Calculated properties

Formula; Space group; Functional; Remark; Formation enthalpy [eV atom⁻¹]
Fe4O5; Cmcm; DFT-PBEsol; not the ground state; -1.07